Pb2Sn2Se2STe [Cm] was studied in PET-OMat-S (machine-learned potential), where its volume per atom equals 30 A^3/atom.
Within rev-vdW-DF2, Bi1 Ge2 In1 Te5 [Cm] is found to have a volume per atom of 32 A^3/atom.